First-principles data

## the second transition state in the aqueous cleavage of the Si-O bond of SiF3-OSi(OH)3 (a cluster model of SiO2) by water (helped by ethylenediamine), 3 further explicit waters, etchant at 1 mol/L, associative path; at this point: 2 H transfers
B3LYP-D4/C-PCM results
length of the Si–O bond to the leaving group: 1.633 Å
magnitude of the imaginary wavenumber: 898 cm^-1

## bilayer of WSSe (S-W-Se from the bottom) sliding from AbA BcB to AbA CaC stacking, sites labeled bottom to top, uppercase for anions and lowercase for cations
DFT-LDA results
remark: not checked against measurements; the LDA lacks long-range dispersion
interlayer binding energy (in AbA BcB stacking): 12.99 meV/Å²